Within DFT (r2SCAN), Pt3InSn (space group R-3m) is found to have a formation energy of -0.55 eV/atom.
the hexagonal Mg(10-11)/rhombohedral Ga7Te10(01-12) contact was studied in r²SCAN+rVV10 with HSE06 band edges (remark: this method failed a lab check: a barrier's change between two metals on one substrate), where its electron injection barrier equals 0.725 eV and its hole injection barrier equals 0.762 eV.
Mo2Ni3P (space group P6_3/mmc) was studied in DFT (r2SCAN), where its bulk elastic modulus equals 272 GPa.
the TiSi2(021) (Cmcm)/cubic CdF2(110) interface was studied in r²SCAN+rVV10 (remark: this method failed a lab check: work of separation), where its work of separation W_sep equals 1.06 J/m2.
Within r²SCAN+rVV10, the cubic Ir(100)/hexagonal GaN(11-20) interface is found to have a shortest interatomic distance across the interface of 2.12 Å and a potential step due to the interface dipole of 0.837 eV.
Pt3Ge2 (space group Cmcm) was studied in DFT (r2SCAN), where its net spin moment equals 0.00 Bohr magnetons per atom.
the cubic LuS(100)/cubic NaCl(100) interface was studied in r²SCAN+rVV10 (remark: this method failed a lab check: work of separation), where its work of separation W_sep equals 0.891 J/m2.
P-6m2 WC(11-20) on Pnma TiSi(001), fit 3 was studied in r²SCAN+rVV10, where its work of separation W_sep equals 3.71 J/m2, its shortest interatomic distance across the interface equals 1.96 Å and its CPD equals 0.943 eV.
Within r²SCAN+rVV10 with HSE06 band edges, the fcc Al(100)/tetragonal CdZnTe2(100) [zincblende (110)] contact, lattice match 3 (remark: this method failed a lab check: a barrier's change between two metals on one substrate) is found to have an electron injection barrier of 0.698 eV and a hole injection barrier of 0.831 eV.
spinel Sn2GeN4 was studied in hybrid DFT (HSE06), where its minimum vertical separation between the two lowest conduction bands near the CBM (HSE06, up to 5 eV) equals 0.46 eV.
Within r²SCAN+rVV10 with HSE06 band edges, tetragonal CuAlS2(101) on top of TiO2(110) (P4_2/mnm) is found to have a VBO (CuAlS2 − TiO2) of 2.20 eV and a CBO (CuAlS2 − TiO2) of 1.96 eV.
Within r²SCAN+rVV10, ML MoTe2 on a Ru(0001) electrode is found to have an unrelaxed work of adhesion of 1.62 J/m2, a monolayer–substrate separation of 2.50 Å, a contact work function of 5.19 eV and a VL shift on addition of the two-dimensional layer of -0.825 eV.
Within r²SCAN+rVV10 with HSE06 band edges, monolayer MoTe2 stacked on monolayer MoSSe (remark: this method failed a lab check: barrier for holes) is found to have a VBO (MoSSe − MoTe2) of -0.506 eV.
K0.5Ag0.5NbO3/Ca0.5Pb0.5SnO3 on SrTiO3(001) was studied in a dielectric-dependent hybrid + spin-orbit coupling, where its VBO (K0.5Ag0.5NbO3 − Ca0.5Pb0.5SnO3) equals -0.411 eV, its theoretical band gap Eg of K0.5Ag0.5NbO3 equals 2.59 eV and its theoretical band gap Eg of Ca0.5Pb0.5SnO3 equals 3.51 eV.
Within r²SCAN+rVV10, the hexagonal Ru(0001)/cubic MgAu(110) interface, lattice match 2 is found to have a work of separation W_sep of 3.05 J/m2, a shortest interatomic distance across the interface of 2.63 Å and a CPD of 0.964 eV.
Within r²SCAN+rVV10, the orthorhombic SrV2O6(100)/cubic PbS(111) interface is found to have a work of separation W_sep of 0.246 J/m2, a shortest interatomic distance across the interface of 2.67 Å and a potential step due to the interface dipole of 2.20 eV.
Within r²SCAN+rVV10 with HSE06 band edges, the hexagonal WC(10-10)/hexagonal AlN(10-10) contact (remark: this method failed a lab check: a barrier's change between two metals on one substrate) is found to have an electron injection barrier of 2.79 eV and a hole injection barrier of 2.85 eV.
Within r²SCAN+rVV10, the cubic Sc3InN(100)/rock-salt MgO(100) interface is found to have a shortest interatomic distance across the interface of 2.32 Å and a potential step due to the interface dipole of 1.84 eV.
the cubic YSb(100)/hexagonal K3Sb(0001) contact was studied in r²SCAN+rVV10 with HSE06 band edges (remark: this method failed a lab check: a barrier's change between two metals on one substrate), where its electron injection barrier equals 0.643 eV and its hole injection barrier equals 0.226 eV.
the trigonal MgI2(0001)/hexagonal WSe2(0001) interface was studied in r²SCAN+rVV10, where its work of separation W_sep equals 0.216 J/m2, its shortest interatomic distance across the interface equals 3.79 Å and its potential step due to the interface dipole equals -0.109 eV.
InAlO2 (space group R-3m) was studied in DFT (r2SCAN), where its ρ equals 6.16 g/cm^3, its E_hull (compound itself excluded from the hull) equals 66 meV/atom, its cohesive energy equals 5.31 eV/atom and its DOS(EF) equals 0.00 per eV per atom.
the apatite Ca5P3O12F(10-11)/tetragonal PbTiO3(100) interface was studied in r²SCAN+rVV10, where its work of separation W_sep equals 1.10 J/m2, its shortest interatomic distance across the interface equals 1.98 Å and its potential step due to the interface dipole equals -0.151 eV.
Within r²SCAN+rVV10 with HSE06 band edges, orthorhombic Si2N2O(010) on top of tetragonal TeO2(101) is found to have a VBO (Si2N2O − TeO2) of -0.806 eV and a CBO (Si2N2O − TeO2) of 1.72 eV.
Within r²SCAN+rVV10, P6/mmm ScB2(10-11) on Fm-3m HfO2(111) (remark: this method failed a lab check: work of separation) is found to have a work of separation W_sep of 1.62 J/m2.